Computed values

Compound & Space group & Case & Theory & Remark & Electron band mass [mₑ] \\
\hline
trigonal ordered CdS0.5Se0.5 & #156 & +1.12% shear deformation between [11-20] and [1-100] & PBEsol & - & 0.08 \\
tetragonal Y2SeO6 & #121 & (110) in-plane biaxial strain of -1% & r²SCAN & - & 0.74 \\
orthorhombic Ca3CdO4 & #47 & - & MVS & - & 0.38 \\
monoclinic Ca2MnSbO6 & #12 & +3.6% shear deformation between [001] and [010] & PBEsol & not the ground state; doubtful: the gap is so narrow that the bands may be inverted & 0.82 \\
Zr3GeO8 & I-42m & at 4.5 GPa & PBEsol & - & 1.20 \\
monoclinic C6Cl4S4 & #14 & - & rVV10 & - & 1.51 \\
orthorhombic NaGaSTe & #46 & at p = 4.5 GPa & r²SCAN & - & 0.30 \\
tetragonal AuBGeS4 & #82 & - & HSE06 & doubtful & 0.30 \\
tetragonal Cu2MnHfS4 & #121 & - & HSE06 & doubtful: the result may have an error that comes from the set-up or the analysis & 0.61 \\
monoclinic ordered HgGa0.5Al0.5Cl2 & #8 & - & PBEsol & - & 0.56 \\
triclinic C14H4S12 & #2 & (001) in-plane biaxial strain of -2% & mTASK & - & 2.54 \\
Mg3Hg2S3Te2 & I-4m2 & - & MS2 & - & 0.14 \\
orthorhombic PbCd4Se5 & #44 & - & TM & - & 0.76 \\
ZnHfN2 & I41/amd & - & TM & - & 0.38 \\
monoclinic Li4Si2S5O & #8 & - & PBEsol & doubtful & 0.64 \\
cubic Bi12HfO20 & #197 & under biaxial strain of +3.6% in the (001) plane, other dimensions fixed & PBEsol & - & 0.54 \\
rhombohedral ordered In0.6Al0.4P0.6As0.4 & #160 & - & PBEsol & - & 0.07 \\
rhombohedral Li3AuS2 & #155 & - & r²SCAN & - & 0.60 \\
tetragonal AlGeTaO6 & #102 & +3% [001] uniaxial strain, lateral dimensions fixed & BEEF-vdW & - & 0.75 \\
trigonal ordered GaTe0.5Se0.5 & #156 & - & r2SCAN+rVV10 & - & 0.13 \\
tetragonal MgSn3O4 & #107 & +3.6% shear deformation between [110] and [001] & rev-vdW-DF2 & - & 0.50 \\
orthorhombic ordered Rb0.5K0.5CO & #63 & -1.5% [010] uniaxial strain & LDA & - & 0.63 \\
orthorhombic YBiO2Se & #63 & - & PBEsol & - & 0.55 \\
orthorhombic AlGaS2Te & #25 & - & HSE06 & doubtful & 0.49 \\